First-principles data

At the r2SCAN with HSE06 band edges level, the Eu/BAs(110) interface (remark: this method failed a lab check: a barrier's change between two contacts on one III–V crystal; this method failed a lab check: a barrier's change between two nitrides or other such compounds on Si or Ge) shows a φ<sub>Bn</sub> of 1.38 eV and a φ<sub>Bp</sub> of 0.38 eV.
At the r2SCAN+rVV10 level, the tetragonal TeO<sub>2</sub>(101)/hexagonal Co(10-11) interface (remark: an idealized interface; this method failed its lab check) shows an inverse interface capacitance (electronic response only) of -2.5 m²/F and a frozen-ion interfacial contribution to the equivalent oxide thickness of -0.9 angstrom.
At the r²SCAN level, the amorphous Ga<sub>0.7</sub>Ta<sub>0.3</sub>O<sub>1.8</sub>/InP heterojunction (remark: a learned potential made the glass; this method failed its lab check) shows a density of the insulating layer of 5.686 g/cm^3 and an ion-clamped dielectric constant of the insulator of 3.416.
According to HSE06 with r2SCAN's spin-orbit shift, a PtTeSe/WSe<sub>2</sub> heterobilayer has a computed bandgap of WSe<sub>2</sub> of 1.720 eV and a computed bandgap of PtTeSe of 1.131 eV.
At the r2SCAN+rVV10 with HSE06 band edges level, the monoclinic CuAl(10-1)/monoclinic HfSe<sub>3</sub>(001) contact (remark: this method failed a lab check: a barrier's change between two metals on one substrate) shows a φ<sub>Bn</sub> of 0.14 eV and a φ<sub>Bp</sub> of 0.69 eV.
At the r2SCAN+rVV10 with HSE06 band edges level, P-3m1 TiSe2(0001) on F-43m CdTe(110) (remark: this method failed a lab check: a barrier's change between two metals on one substrate) shows a φ<sub>Bn</sub> of 1.09 eV and a φ<sub>Bp</sub> of 0.20 eV.
At the r2SCAN+rVV10 level, CuPd(110) on LiTaO3(10−10) (lithium niobate structure) (remark: this method failed a lab check: a work of adhesion's change between two substrates) shows an ideal work of separation of 1.17 J/m^2, an adhesion energy W<sub>ad</sub> (capped at twice the metal's surface energy) of 1.17 J/m^2 and a wetting angle θ of 114 degrees.
According to r2SCAN+rVV10 with HSE06 band edges, an orthorhombic Ta<sub>3</sub>N<sub>5</sub>(001)/orthorhombic Ca<sub>2</sub>Ge(011) junction has a VBM of Ta<sub>3</sub>N<sub>5</sub> relative to Ca<sub>2</sub>Ge of -2.28 eV and a CBM of Ta<sub>3</sub>N<sub>5</sub> relative to Ca<sub>2</sub>Ge of -0.74 eV.